Crystal, Case, Theory, Remark, Shortest axis of the pseudocubic unit cell [Å], Second-longest pseudocubic lattice parameter [Å], Pseudocubic long-axis length [Å]
"C-substituted Hf₀.₅Zr₀.₅O₂ (monoclinic, P21/c) with a C cation fraction of 12.5%", "zero pressure, one Hf₁₄Zr₁₄C₄O₆₄ SQS", r2SCAN+rVV10, not checked against measurements, 5.128, 5.182, 5.327
polar orthorhombic (Pca21) HfO2 with Mg on 3.12% of the cation sites and compensating vacancies on 1.56% of the O sites, "clamped to the polar phase's (111) plane at -1% biaxial strain, in its own lowest orientation, one quasi-random Hf31MgO63 cell", r2SCAN+rVV10, not checked against measurements, 5.003, 5.036, 5.201
"tetragonal ZrO₂:Sc,Nb (P42/nmc, 6.25% Sc and 6.25% Nb relative to all cations)", "zero pressure, one Zr₂₈Sc₂Nb₂O₆₄ SQS", r²SCAN, not checked against measurements, 5.082, 5.086, 5.226
antipolar orthorhombic (Pbca) ZrO2 with Gd on 6.25% of the cation sites and compensating vacancies on 1.56% of the O sites, "clamped to the polar phase's (111) plane at +2% biaxial strain, in its own lowest orientation, one quasi-random Zr30Gd2O63 cell", r2SCAN+rVV10, not checked against measurements, 5.106, 5.156, 5.309
antipolar orthorhombic (Pbca) Hf0.5Zr0.5O2 with Y on 6.25% of the cation sites and compensating vacancies on 1.56% of the O sites, "clamped to the polar phase's (001) plane at 0% biaxial strain, in its own lowest orientation, one quasi-random Hf15Zr15Y2O63 cell", LDA, not checked against measurements, 5.012, 5.032, 5.207
"monoclinic HfO₂, space group P21/c, with Lu on 3.12% and Nb on 3.12% of cation sites", "zero pressure, one Hf₃₀LuNbO₆₄ SQS", HSE, not checked against measurements, 5.129, 5.175, 5.305
tetragonal P42/nmc ZrO₂ co-doped with Ga on 3.12% of cation sites and F on 1.56% of anion sites, "zero pressure, one Zr₃₁GaO₆₃F SQS", LDA, not checked against measurements, 5.030, 5.030, 5.112
antipolar orthorhombic (Pbca) Hf0.5Zr0.5O2 with Gd on 12.5% of the cation sites and Nb on 12.5% of the cation sites, "stress-free, one quasi-random Hf12Zr12Gd4Nb4O64 cell", LDA, not checked against measurements, 4.994, 5.045, 5.209
dual cation-doped m-HfO₂ (P21/c) with Al on 3.12% and Sc on 3.12% of cation sites and charge-compensating vacancies on 1.56% of O sites, "zero pressure, one Hf₃₀AlScO₆₃ SQS", r2SCAN+rVV10, not checked against measurements, 5.094, 5.167, 5.246
monoclinic (P21/c) Hf0.5Zr0.5O2 with Ta on 3.12% of the cation sites and N on 1.56% of the anion sites, "stress-free, one quasi-random Zr16Hf15TaO63N cell", LDA, not checked against measurements, 5.066, 5.154, 5.232
antipolar orthorhombic (Pbca) ZrO2 with Mg on 3.12% of the cation sites and compensating vacancies on 1.56% of the O sites, "clamped to the polar phase's (001) plane at -2% biaxial strain, in its own lowest orientation, one quasi-random Zr31MgO63 cell", GGA-PBEsol, not checked against measurements, 4.948, 5.143, 5.251
Hf₀.₅Zr₀.₅O₂ in the antipolar Pbca structure with a cation-site Ge doping level of 9.38%, "zero pressure, one Zr₁₅Hf₁₄Ge₃O₆₄ SQS", r2SCAN+rVV10, not checked against measurements, 4.991, 5.056, 5.207
"O-deficient, Dy-doped monoclinic Hf₀.₅Zr₀.₅O₂ (P21/c), 18.8% of cation sites holding Dy and 4.69% of O sites empty for charge neutrality", "zero pressure, one Hf₁₃Zr₁₃Dy₆O₆₁ SQS", LDA, not checked against measurements, 5.142, 5.175, 5.273
"tetragonal HfO₂ in P42/nmc with Ce on 6.25% of cation sites, dopants filling adjacent cation planes in sequence, normal to b of the polar phase", "σ = 0, Hf₃₀Ce₂O₆₄ supercell", HSE, not checked against measurements, 5.080, 5.081, 5.205
"O-deficient, Al-doped monoclinic ZrO₂ (P21/c), 12.5% of cation sites holding Al and 3.12% of O sites empty for charge neutrality", "zero pressure, one Zr₂₈Al₄O₆₂ SQS", HSE, not checked against measurements, 5.084, 5.173, 5.273